Computed values

Sc3ZnAl2 (space group P4/mmm, No. 123) | DFT-LDA | electronic density of states near the Fermi level (within about 0.4 eV): 0.610 states/eV per atom
Al4Sb3As (space group Pm-3m) | HSE06 hybrid DFT (remark: doubtful) | electronic density of states near the Fermi level (within about 0.4 eV): 0.416 states/eV per atom
Nb5V3Au4 (space group P1, No. 1) | r2SCAN meta-GGA | electronic density of states near the Fermi level (within about 0.4 eV): 0.898 states/eV per atom | maximum zone-centre vibrational frequency of the computational cell: 255.9 cm⁻¹
SrCd2GeSi (space group Fmm2, No. 42) | r2SCAN+SOC | electronic density of states near the Fermi level (within about 0.4 eV): 0.274 states/eV per atom
Cu5NiSn3Sb3 (space group R3) | DFT (PBEsol) | electronic density of states near the Fermi level (within about 0.4 eV): 0.397 states/eV per atom | polycrystalline shear modulus in the Voigt-Reuss-Hill approximation: 37.64 GPa | Young's modulus E in the Hill approximation: 100.0 GPa | maximum zone-centre vibrational frequency of the computational cell: 236.4 cm⁻¹ | formation energy referenced to the P-6m2 phases of Ni2SnSb and Cu2SnSb: 0.438 meV/atom | ν (Hill average): 0.328
Ta4GeSi7 (space group P4mm) | DFT-LDA | electronic density of states near the Fermi level (within about 0.4 eV): 0.287 states/eV per atom
MnCo2Ga3 (space group P4/mmm, No. 123) | DFT (PBEsol) | electronic density of states near the Fermi level (within about 0.4 eV): 0.523 states/eV per atom | spin polarisation of the electronic states near the Fermi level: -9.89 % | largest on-site spin moment: 2.372 μ_B
La3ZnN (space group P4/mmm, No. 123) | r2SCAN meta-GGA | electronic density of states near the Fermi level (within about 0.4 eV): 0.815 states/eV per atom
Ba2CaMgN8 (space group C2, No. 5) | MS-PBEl | electronic density of states near the Fermi level (within about 0.4 eV): 0.515 states/eV per atom
In2NSb (space group P3m1, No. 156), with the lattice vectors of In2NAs | DFT-LDA | electronic density of states near the Fermi level (within about 0.4 eV): 0.284 states/eV per atom
Mo3SnS6Se2 (space group P3m1, No. 156) | DFT-LDA | electronic density of states near the Fermi level (within about 0.4 eV): 0.085 states/eV per atom
In2B5N4As3 (space group Cm, No. 8) | HSE06 hybrid DFT | electronic density of states near the Fermi level (within about 0.4 eV): 0.141 states/eV per atom
VMoGe4 (space group C2/m, No. 12) | r2SCAN meta-GGA | electronic density of states near the Fermi level (within about 0.4 eV): 0.362 states/eV per atom | maximum zone-centre vibrational frequency of the computational cell: 277.6 cm⁻¹
YHfSb (space group I4/mmm, No. 139) | HSE06 hybrid DFT | electronic density of states near the Fermi level (within about 0.4 eV): 0.743 states/eV per atom
FeNi2MgN (space group P4/mmm) | r2SCAN meta-GGA | electronic density of states near the Fermi level (within about 0.4 eV): 0.505 states/eV per atom | spin polarisation of the electronic states near the Fermi level: -29.91 % | maximum zone-centre vibrational frequency of the computational cell: 730.6 cm⁻¹ | largest on-site spin moment: 2.468 μ_B
MoWO4 (space group P-421m, No. 113) | DFT (PBEsol) | electronic density of states near the Fermi level (within about 0.4 eV): 0.271 states/eV per atom | polycrystalline shear modulus in the Voigt-Reuss-Hill approximation: 136.5 GPa | Young's modulus E in the Hill approximation: 352.6 GPa | second-order elastic constant C11: 406.6 GPa | second-order elastic constant C12: 306.5 GPa | second-order elastic constant C13: 167.5 GPa
HfTaNbC3 (space group P4mm) | SOGGA | electronic density of states near the Fermi level (within about 0.4 eV): 0.295 states/eV per atom
V3Cr2W7 (space group Immm, No. 71), biaxially strained by +2.4% in the (100) plane | HSE06 hybrid DFT | electronic density of states near the Fermi level (within about 0.4 eV): 0.423 states/eV per atom | E(ε) − E(0): 21.99 meV/atom | mean in-plane stress σ_∥ (positive = tensile): 9.709 GPa
V4Mn5Os (space group Cmmm, No. 65) | DFT (PBEsol) | electronic density of states near the Fermi level (within about 0.4 eV): 1.091 states/eV per atom | spin polarisation of the electronic states near the Fermi level: 16.60 % | polycrystalline shear modulus in the Voigt-Reuss-Hill approximation: 119.3 GPa | Young's modulus E in the Hill approximation: 310.9 GPa | maximum zone-centre vibrational frequency of the computational cell: 326.3 cm⁻¹ | largest on-site spin moment: 0.633 μ_B
W (space group Pm-3n) | HSE06 hybrid DFT | electronic density of states near the Fermi level (within about 0.4 eV): 0.302 states/eV per atom
Ga4AlBN2As4 (space group Cm) | WC | electronic density of states near the Fermi level (within about 0.4 eV): 0.084 states/eV per atom
Sn2SiGe4C (space group Cm, No. 8) | r2SCAN meta-GGA | electronic density of states near the Fermi level (within about 0.4 eV): 0.137 states/eV per atom | maximum zone-centre vibrational frequency of the computational cell: 540.0 cm⁻¹ | formation energy referenced to the Cmm2 phases of Sn2Si5C and Sn2Ge5C: -16.60 meV/atom
PdRh2Al3 (space group P-3m1) | DFT-LDA | electronic density of states near the Fermi level (within about 0.4 eV): 0.483 states/eV per atom
Sn2Se3 (tin sesquiselenide) (space group C2/m, No. 12) | DFT-LDA | electronic density of states near the Fermi level (within about 0.4 eV): 0.450 states/eV per atom